Computed values

- monoclinic HfCu2SSe2 (C2/m), [010] axis strained uniaxially by -2.4%: MACE-MPA-0 (machine-learned potential) energy difference ΔE with respect to the unstrained lattice 3.233 meV atom⁻¹, uniaxial stress (tension positive) -2.074 GPa
- Fe3Sn (P63/mmc), +0.5% uniaxial strain along [1-100]: PET-OMat-S (machine-learned potential) energy difference ΔE with respect to the unstrained lattice 0.161 meV atom⁻¹, uniaxial stress (tension positive) 0.774 GPa
- akimotoite (magnesium metasilicate) (R-3), [1-100] axis strained uniaxially by -1.5%: rigid-ion Morse (force field) energy difference ΔE with respect to the unstrained lattice 1.465 meV atom⁻¹, uniaxial stress (tension positive) -3.548 GPa
- hexagonal CuNi5 (P-6m2), ε_biax = +0.75% in the (0001) plane: LDA energy difference ΔE with respect to the unstrained lattice 1.824 meV atom⁻¹, mean biaxial stress (tension positive) 3.257 GPa
- La2Zr2O7 (C2/m), -1.5% biaxial strain in the (001) plane: SevenNet-l3i5 (machine-learned potential) energy difference ΔE with respect to the unstrained lattice 3.795 meV atom⁻¹, mean biaxial stress (tension positive) -2.178 GPa
- rhombohedral WSc6O12 (R-3), +2.4% biaxial strain parallel to (0001), zero out-of-plane strain: r²SCAN (remark: doubtful: two programs disagree under PBEsol) energy difference ΔE with respect to the unstrained lattice 14.80 meV atom⁻¹
- trigonal SnAs4Se7 (P-3m1), +2.4% strain along [11-20], no Poisson relaxation: rev-vdW-DF2 energy difference ΔE with respect to the unstrained lattice 4.211 meV atom⁻¹, uniaxial stress (tension positive) 2.377 GPa
- σ-Ta2Al (P42/mnm), +2.4% biaxial strain in the (001) plane, other dimensions held: SevenNet-0 (machine-learned potential) energy difference ΔE with respect to the unstrained lattice 22.91 meV atom⁻¹, mean biaxial stress (tension positive) 8.437 GPa
- ilmenite-type calcium stannate, [0001]–[1-100] shear strain: +1.5%: PBEsol energy difference ΔE with respect to the unstrained lattice 0.539 meV atom⁻¹, shear stress σ_s 0.838 GPa
- monoclinic Zn4Cd3SSe6 (Cm), [010] axis strained uniaxially by -0.75%: Stillinger-Weber (force field) energy difference ΔE with respect to the unstrained lattice 0.387 meV atom⁻¹, uniaxial stress (tension positive) -0.692 GPa
- tetragonal Sn4CdSe5 (I4/m), ε_biax = +0.75% in the (001) plane: PBEsol energy difference ΔE with respect to the unstrained lattice 1.113 meV atom⁻¹, mean biaxial stress (tension positive) 1.075 GPa
- tetragonal NiVBaP2 (I-4m2), ε_biax = +1% in the (001) plane: MACE-MPA-0 (machine-learned potential) energy difference ΔE with respect to the unstrained lattice 1.406 meV atom⁻¹, mean biaxial stress (tension positive) 1.129 GPa
- ScBi2SeS3Cl (Cm), +1.5% biaxial strain in the (001) plane: r²SCAN energy difference ΔE with respect to the unstrained lattice 3.223 meV atom⁻¹, mean biaxial stress (tension positive) 1.429 GPa
- In2Al5As4Sb3 (R3m), +0.75% uniaxial strain along [0001]: r²SCAN energy difference ΔE with respect to the unstrained lattice 0.530 meV atom⁻¹, uniaxial stress (tension positive) 0.827 GPa
- AuRhO2 (R-3m), +1.8% shear strain between [1-100] and [0001]: BLYP energy difference ΔE with respect to the unstrained lattice 0.393 meV atom⁻¹, shear stress σ_s 0.496 GPa
- chalcopyrite-type CuPN2, ε_biax = +1.6% in the (100) plane: PET-OMat-S (machine-learned potential) energy difference ΔE with respect to the unstrained lattice 4.627 meV atom⁻¹, mean biaxial stress (tension positive) 4.634 GPa
- tetragonal Pt4Ba2GeSb3 (P-4m2), ε_biax = +0.8% in the (110) plane: MACE-MPA-0 (machine-learned potential) energy difference ΔE with respect to the unstrained lattice 0.801 meV atom⁻¹, mean biaxial stress (tension positive) 0.665 GPa
- monoclinic CdSr2GeN (P21/m), ε_biax = -3% in the (001) plane: PET-MAD-S 1.6 (machine-learned potential) energy difference ΔE with respect to the unstrained lattice 14.29 meV atom⁻¹, mean biaxial stress (tension positive) -3.118 GPa
- monoclinic HgZn3Mg6S2Te8 (Cm), ε_biax = +1% in the (100) plane: PET-MAD-S 1.6+D3(BJ) (machine-learned potential) energy difference ΔE with respect to the unstrained lattice 1.400 meV atom⁻¹, mean biaxial stress (tension positive) 0.744 GPa
- tetragonal Pd4Pt2ZrHf (P4/mmm), ε_biax = +1.6% in the (110) plane: r²SCAN energy difference ΔE with respect to the unstrained lattice 7.141 meV atom⁻¹, mean biaxial stress (tension positive) 4.252 GPa
- Ti2Sn3S5Se5 (Cm), +4.5% biaxial strain in the (001) plane, other dimensions held: r²SCAN+D3(BJ) energy difference ΔE with respect to the unstrained lattice 40.16 meV atom⁻¹, mean biaxial stress (tension positive) 5.682 GPa
- cubic Tl2SnCl6 (thallium hexachlorostannate) (Fm-3m), ε_biax = -1.5% in the (001) plane: PET-OMat-S (machine-learned potential) energy difference ΔE with respect to the unstrained lattice 0.753 meV atom⁻¹, mean biaxial stress (tension positive) -0.280 GPa
- orthorhombic AgYBaSe3 (Cmcm), ε_biax = +2% in the (001) plane: MACE-MPA-0 (machine-learned potential) energy difference ΔE with respect to the unstrained lattice 6.157 meV atom⁻¹, mean biaxial stress (tension positive) 1.727 GPa
- CuHg2AlSe4 (Cm), +2% uniaxial strain along [001]: WC energy difference ΔE with respect to the unstrained lattice 1.197 meV atom⁻¹, uniaxial stress (tension positive) 0.781 GPa
- Mn5Co6Ge (Immm), +2% uniaxial strain along [001], other dimensions held: PET-OMat-S (machine-learned potential) energy difference ΔE with respect to the unstrained lattice 4.868 meV atom⁻¹, uniaxial stress (tension positive) 6.614 GPa
- trigonal Mn4WNb (P-3m1), ε_biax = +3% in the (0001) plane: PBEsol energy difference ΔE with respect to the unstrained lattice 31.60 meV atom⁻¹, mean biaxial stress (tension positive) 13.27 GPa
- orthorhombic AuCs3Ge4 (Pmmn), [010] axis strained uniaxially by -1.5%: LAK energy difference ΔE with respect to the unstrained lattice 0.557 meV atom⁻¹, uniaxial stress (tension positive) -0.294 GPa
- triclinic AlIn5As2P4 (P1), ε_biax = +1% in the (010) plane: PET-OMAD-S+D3(BJ) (machine-learned potential) energy difference ΔE with respect to the unstrained lattice 1.576 meV atom⁻¹, mean biaxial stress (tension positive) 1.018 GPa
- trigonal Ti6O (P-31c), ε_biax = -2% in the (0001) plane: GFN1-xTB (tight binding) energy difference ΔE with respect to the unstrained lattice 9.678 meV atom⁻¹, mean biaxial stress (tension positive) -5.708 GPa
- tetragonal Al3NiCo4 (P4mm), [001]–[100] shear strain: +1.12%: PET-OMat-S (machine-learned potential) energy difference ΔE with respect to the unstrained lattice 0.557 meV atom⁻¹, shear stress σ_s 1.324 GPa
- monoclinic Sn3Pd8 (C2/m), [100] axis strained uniaxially by +1.5%: r²SCAN energy difference ΔE with respect to the unstrained lattice 0.679 meV atom⁻¹, uniaxial stress (tension positive) 1.037 GPa
- β-PbO2 (P42/mnm), +1% biaxial strain in the (110) plane: SCAN+rVV10 energy difference ΔE with respect to the unstrained lattice 2.489 meV atom⁻¹, mean biaxial stress (tension positive) 3.771 GPa